Task: estimate the HSE result for potassium triniobate [Pmmn].
Answer: computed electronic band gap 4.19 eV
Measurements on KNb3O8 (Cmcm) find an optical gap of 3.06 eV (solid-state synthesis, photocatalyst powder).

Task: estimate the HSE result for BaHfP2 [P4/nmm].
Answer: computed electronic band gap 0.00 eV

Task: estimate the DD-r2SCANH with spin-orbit coupling result for thallium indium sulfide-II.
Answer: computed electronic band gap 1.36 eV
Experimentally, TlInS2 (C2/c) has a band gap of 2.2 eV (indirect).

Task: estimate the HSE result for RbLi2Sc3O6 [P63/mmc].
Answer: computed electronic band gap 5.20 eV